When In2Ba4O (space group I41/amd, no. 141) is calculated with DFT (LDA), the DOS within ~0.4 eV of E_F is 0.382 states/eV per atom.
We ran DFT (LDA) on Ge4SSe3 (space group P21/m, no. 11) (remark: doubtful: it includes the strain energy of another functional's geometry) and found that its E_form is -0.20 eV per atom.